Computed values

C12H13CdCl2N5 in P-1
functional: r2SCAN+rVV10
avg. Bader charge (Cd): 1.22 e
avg. Bader charge (C): 0.28 e
avg. Bader charge (N): -0.84 e
avg. Bader charge (H): 0.08 e
avg. Bader charge (Cl): -0.68 e

Sc3Ni4B4C3 in I4/mmm
functional: r²SCAN
avg. Bader charge (Sc): 1.78 e
avg. Bader charge (Ni): -0.13 e
avg. Bader charge (B): 0.55 e
avg. Bader charge (C): -2.34 e

KTl2Pb2Br7 in Imm2, #44
functional: r2SCAN+rVV10
avg. Bader charge (K): 0.87 e
avg. Bader charge (Tl): 0.70 e
avg. Bader charge (Pb): 1.17 e
avg. Bader charge (Br): -0.66 e

Sc8PdAu2 in C2/m, #12
functional: r²SCAN
avg. Bader charge (Sc): 1.28 e
avg. Bader charge (Pd): -3.51 e
avg. Bader charge (Au): -3.35 e

Ca2GeI6 in P-31m, #162
functional: r2SCAN+rVV10
avg. Bader charge (Ca): 1.51 e
avg. Bader charge (Ge): 0.77 e
avg. Bader charge (I): -0.63 e

Cm2Tl3Pb3 in Pmmm, #47
functional: r²SCAN
average Bader charge of Cm: 1.28 e
avg. Bader charge (Tl): -0.41 e
avg. Bader charge (Pb): -0.44 e

C12H10N2O3 in P-1, #2
functional: r2SCAN+rVV10
avg. Bader charge (C): 0.18 e
avg. Bader charge (H): 0.10 e
avg. Bader charge (O): -0.73 e
avg. Bader charge (N): -0.49 e

Sc3HfNi4 in I4/mmm, #139
functional: r²SCAN
avg. Bader charge (Sc): 1.50 e
avg. Bader charge (Hf): 1.38 e
avg. Bader charge (Ni): -1.47 e

Tl2AgIrCl6 in Fm-3m, #225
functional: r2SCAN+rVV10
avg. Bader charge (Tl): 0.80 e
avg. Bader charge (Ag): 0.72 e
avg. Bader charge (Ir): 1.03 e
avg. Bader charge (Cl): -0.56 e

CeCuSi in P63/mmc, #194
functional: r²SCAN
avg. Bader charge (Ce): 1.53 e
avg. Bader charge (Cu): -0.53 e
avg. Bader charge (Si): -1.00 e

Ca2Mg2GeSi in P4mm, #99
functional: r²SCAN
avg. Bader charge (Ca): 1.37 e
avg. Bader charge (Mg): 1.50 e
avg. Bader charge (Ge): -2.84 e
avg. Bader charge (Si): -2.89 e

Pd4PtSn in Cmmm, #65
functional: r²SCAN
avg. Bader charge (Pd): -0.13 e
avg. Bader charge (Pt): -0.51 e
avg. Bader charge (Sn): 1.04 e

Zr3Ge in P42/n, #86
functional: r²SCAN
avg. Bader charge (Zr): 0.69 e
avg. Bader charge (Ge): -2.08 e

Ba2Au7Al12 in P-6, #174
functional: r²SCAN
avg. Bader charge (Ba): 1.20 e
avg. Bader charge (Au): -3.00 e
avg. Bader charge (Al): 1.55 e

RbScVBr6 in P-31c
functional: r2SCAN+U+rVV10
avg. Bader charge (Rb): 0.87 e
avg. Bader charge (Sc): 1.93 e
avg. Bader charge (V): 1.36 e
avg. Bader charge (Br): -0.69 e

Ni5Cu2Zn in I4/mmm
functional: r²SCAN
avg. Bader charge (Ni): -0.07 e
avg. Bader charge (Cu): 0.02 e
avg. Bader charge (Zn): 0.32 e

NiIr4Ga3 in I4/mmm, #139
functional: r²SCAN
avg. Bader charge (Ni): 0.43 e
avg. Bader charge (Ir): -0.78 e
avg. Bader charge (Ga): 0.90 e

PaHTeBr in R3m
functional: r2SCAN+rVV10
avg. Bader charge (Pa): 1.98 e
avg. Bader charge (H): -0.58 e
avg. Bader charge (Te): -0.78 e
avg. Bader charge (Br): -0.63 e

LaAuGa2 in Cmcm, #63
functional: r²SCAN
avg. Bader charge (La): 1.47 e
avg. Bader charge (Au): -1.17 e
avg. Bader charge (Ga): -0.15 e

Fe2Co3Ga in P-3m1
functional: r²SCAN
avg. Bader charge (Fe): 0.31 e
avg. Bader charge (Co): -0.28 e
avg. Bader charge (Ga): 0.20 e

CmRhIr in Imma, #74
functional: r²SCAN
average Bader charge of Cm: 1.38 e
avg. Bader charge (Rh): -0.54 e
avg. Bader charge (Ir): -0.85 e

Fr2KYI6 in Fm-3m, #225
functional: r2SCAN+rVV10
avg. Bader charge (Fr): 0.88 e
avg. Bader charge (K): 0.80 e
avg. Bader charge (Y): 1.98 e
avg. Bader charge (I): -0.76 e

Tl2HfBr5Cl in I4mm
functional: r2SCAN+rVV10
avg. Bader charge (Tl): 0.77 e
avg. Bader charge (Hf): 2.35 e
avg. Bader charge (Br): -0.64 e
avg. Bader charge (Cl): -0.69 e

K4CeAc3S8 in R-3m
functional: r2SCAN+rVV10
avg. Bader charge (K): 0.81 e
avg. Bader charge (Ce): 1.90 e
avg. Bader charge (Ac): 2.06 e
avg. Bader charge (S): -1.41 e